At the PBE0-D3(BJ)/SMD//B3LYP-D4 level, the aqueous cleavage of the Si-N bond of SiF3-NHSiH3 (a cluster model of silicon nitride) by H2SO4 (3 further explicit waters, etchant at 1 mol/L, its parts already together, associative path) (remark: this method missed its lab check; rough, as its top isn't a saddle; ωB97M-V's Si-N barriers are far below those from measured etch rates) shows a Gibbs energy barrier at 25 °C (largest rise from the reactants or any minimum reached first, even off the path) of 43.8 kJ/mol and a log10 of the Eyring rate per bond in s⁻¹ (25 °C, 1 mol/L of preassociated etchant) of 5.1.
According to ωB97M-V/SMD//B3LYP-D4, the aqueous cleavage of the Si-B bond of Si(OH)3-BH3⁻ (a cluster model of boron-doped silicon) by water (3 additional explicit water molecules, pure water, direct pathway without an adduct) (remark: this method missed its lab check) has a Gibbs energy barrier at 25 °C (largest rise from the reactants or any minimum reached first) of 145.5 kJ/mol and a log10 of the Eyring rate per bond in s⁻¹ (25 °C, in pure water) of -12.7.
At the LC-ωPBE-D3(BJ)/SMD//B3LYP-D4 level, aqueous acid attack by H3O⁺ on cluster-modeled SiO2 (Si(OSiH3)3-OSiH3) with hydrolytic Si-O bond rupture (+3 explicit H2O, 1 M etchant, associative route, 2nd alternative to the lowest route found) (remark: this method missed its lab check; probably too high, as the hydronium must stay beside the bond) shows a Gibbs energy barrier at 25 °C (largest rise from the reactants or any minimum reached first) of 100.5 kJ/mol.
According to r2SCAN-D4/SMD//B3LYP-D4, the aqueous oxidation of the Si-H bond of Si-H on the dimer of a nine-atom cage cut from Si(100) and capped with H (a cluster model of silicon) by H2O2 (explicit solvation by 3 further H2O, 1 mol/L etchant, a pathway other than the lowest identified, oxidation proceeding in one step) (remark: this method missed its lab check) has a Gibbs energy barrier at 25 °C (largest rise from the reactants or any minimum reached first) of 94.3 kJ/mol.
At the r2SCAN-D4/SMD//B3LYP-D4 level, the aqueous cleavage of the Si-F bond of Si(SiH3)3-F (a cluster model of silicon after a halogen's etch) by water (helped by HF) (3 further explicit waters, etchant at 1 mol/L, associative path) (remark: this method missed its lab check) shows a Gibbs energy barrier at 25 °C (largest rise from the reactants or any minimum reached first) of 68.5 kJ/mol and a log10 of the Eyring rate per bond in s⁻¹ (25 °C, 1 mol/L of etchant) of 0.8.
According to PBE0-D3(BJ)/SMD//B3LYP-D4, Si-Si bond cleavage in SiH2(OH)-SiH2SiH3 (a cluster model of silicon) by F⁻ in aqueous solution (extra explicit waters: 3, etchant: 1 M, mechanism: associative) (remark: this method missed its lab check) has a Gibbs energy barrier at 25 °C (largest rise from the reactants or any minimum reached first) of 52.3 kJ/mol and a log10 of the Eyring rate per bond in s⁻¹ (25 °C, 1 mol/L of etchant) of 3.6.
According to LC-ωPBE-D3(BJ)/SMD//B3LYP-D4, the cleavage of the Si–O bond in Si(OH)3-OH by aqueous HF2⁻ (extra explicit waters: 3, etchant: 1 M, mechanism: associative) (remark: this method missed its lab check) has a Gibbs energy barrier at 25 °C (largest rise from the reactants or any minimum reached first) of 55.4 kJ/mol and a log10 of the Eyring rate per bond in s⁻¹ (25 °C, 1 mol/L of etchant) of 3.1.
At the ωB97M-V/C-PCM//B3LYP-D4 level, Ge–Si bond cleavage in Ge(SiH3)2(OH)-SiH3 (a cluster model of SiGe) by HF2⁻ in aqueous solution (adduct-free direct pathway, 1 M etchant, 3 added explicit waters) (remark: this method missed its lab check; a structure keeps a stray imaginary mode; ωB97M-V's barriers for Ge and SiGe are far above those from measured etch rates) shows a Gibbs energy barrier at 25 °C (largest rise from the reactants or any minimum reached first) of 158.7 kJ/mol and a log10 of the Eyring rate per bond in s⁻¹ (25 °C, 1 mol/L of etchant) of -15.0.